Calculated properties

ZrPtSi2 (Pmn21), (100) surface, 8.2 Å film
functional: BLYP
density of states within about 0.2 eV of the Fermi energy: 0.380 states/eV per atom

TiSi (Cmmm, #65)
functional: revPBE
density of states within about 0.2 eV of the Fermi energy: 0.604 states/eV per atom
average v_F: 4.417 10⁵ m/s

Ni3Pt2 (C2/m, #12)
functional: DFT-PBE
density of states within about 0.2 eV of the Fermi energy: 1.453 states/eV per atom
spin polarisation near the Fermi level: -66.00 %
maximum site-projected spin moment: 0.750 μB

BiIn(100) surface (P4/nmm, #129), 14.7-Å-thick slab
functional: DFT-PBE
remark: doubtful
density of states within about 0.2 eV of the Fermi energy: 0.471 states/eV per atom

Ni3GeSi2(001) surface (Pmmn, #59), 9.5-Å-thick slab
functional: DFT-PBE
density of states within about 0.2 eV of the Fermi energy: 0.298 states/eV per atom

RuMo(11-20) surface (P-6m2, #187), 9.6-Å-thick slab
functional: rVV10
density of states within about 0.2 eV of the Fermi energy: 1.026 states/eV per atom

Ca2N (R-3m, #166)
functional: DFT-PBE
density of states within about 0.2 eV of the Fermi energy: 0.303 states/eV per atom
average v_F: 4.597 10⁵ m/s

SnIn(10-10) surface (P63/mmc, #194), 12.0-Å-thick slab
functional: DFT (r2SCAN)
density of states within about 0.2 eV of the Fermi energy: 0.557 states/eV per atom